Calculated properties

Zr5ZnSb3 in P63/mcm (r2SCAN structure) was studied in HSE06, where its ρ₀λ product along a (constant mean free path approximation) equals 31.4 ×10⁻¹⁶ Ω m², its (ρ₀λ)_c, constant mean free path equals 26.6 ×10⁻¹⁶ Ω m² and its ρλ (constant λ, from direction-averaged σ) equals 29.6 ×10⁻¹⁶ Ω m².

The Cu interstitial in ferroelectric orthorhombic ZrO2 was studied in DD-RSH-CAM (remark: this charge state isn't settled), where its shortest Cu–O separation, defect charge -2 equals 2.05 Å and its shortest Cu–O separation, defect charge -3 equals 2.01 Å.

Within r2SCAN+rVV10, the band of the O-H stretch of hydrogen-bonded OH bonded to Si (the 3rd highest in wavenumber of 3 such; one mode per cell) at the reacting site before the step O-H* + O-Hf(C5H5)(NMe2)2* → (O)2Hf(C5H5)(NMe2)* + HNMe2 (earlier: HfCp(NMe2)3 binds at O-H and loses NMe2 as HNMe2) on amorphous SiO2 surface model (OH coverage = 4.1 nm⁻²) (1.5 nm² cell) (remark: such values missed their lab check in r2SCAN+rVV10; one small patch, and a learned potential made the glass) is found to have a harm. freq. of 3025 cm⁻¹ and a vibrational wavenumber in the harmonic approximation with hydrogen exchanged for deuterium of 2213 cm⁻¹.

an O vacancy near the interface of HfO2 on SiO2 on Si(110) (1.6 Å into the amorphous SiO2 from interface 2, the first interface of SiO2 with HfO2, at a site bonded to 2 Si, Fermi level at the VBM of Si, against O2 molecules) was studied in r²SCAN (remark: one site in one model; not converged with the cell's size; not checked against measurements), where its defect formation energy in charge state +2 equals 7.30 eV and its defect formation energy in charge state +1 equals 7.46 eV.

Within r²SCAN, the complex formed by the H interstitial and the H interstitial in cubic Y2O3 in Ia-3, cubic (in its lowest form at each charge) (remark: the pair may not be bound; not checked against measurements) is found to have a lowest diagonal component of the elastic dipole tensor in its principal axes, for charge state +2 and a Fermi level at the valence band edge (positive if it swells the crystal) of 3.3 eV, an intermediate principal value of the elastic dipole tensor (positive = expansive) for charge state +2, Fermi level at the VBM of 4.9 eV and a maximum eigenvalue of the elastic dipole tensor Pij for q = +2 and EF = E_VBM (positive = expansive) of 8.2 eV.

Within rev-vdW-DF2//r2SCAN+rVV10, the reaction Mo(NMe2)4 → C8H23MoN4* + H* (by C-H scission, on the surface's metal atoms; Mo(NMe2)4 = tetrakis(dimethylamido)molybdenum) at a full inhibitor layer of acetic acid (bound by AcOH → C2H3O2* + ½ H2; 5.6 per nm²) on TiN (100), bare (1.78 nm² cell) (remark: not checked against measurements; from a constrained structure, not a true saddle; its electronic state is in doubt) is found to have a reaction barrier from the adsorbed state of 3.45 eV.

Within optB88-vdW//rev-vdW-DF2, Ir(CH3)(CO)3* + H* → Ir(CO)3* + CH4* on IrAl(110) (Al/Ir termination) (remark: this method puts whole depositions too far uphill) is found to have a reaction energy for separately adsorbed reactants and products of -0.16 eV.

a single Ir-for-Ni substitution 0.5 Å under the mixed Ni–Si termination of NiSi(111) (axes b < a < c) was studied in BEEF-vdW on rescaled rev-vdW-DF2 geometries (remark: the same calculation in rev-vdW-DF2 missed its lab check on pure metals), where its E_sub (Ir from Ir(s), Ni to FM Ni(s)) equals -0.22 eV and its segregation energy relative to the equivalent site 4.0 Å below the surface (negative if this site is favored) equals 0.12 eV.